Computed values

Q: What does DFT (r2SCAN) give for Ca₃HfTa₃N₈ (R3̄m)?
A: The Ca 3d projected DOS at the Fermi level (states/eV per Ca atom) is 0.16, the Hf 5d projected DOS at the Fermi level (states/eV per Hf atom) is 0.072, the Ta 5d projected DOS at the Fermi level (states/eV per Ta atom) is 0.36 and the N 2p projected DOS at the Fermi level (states/eV per N atom) is 0.057.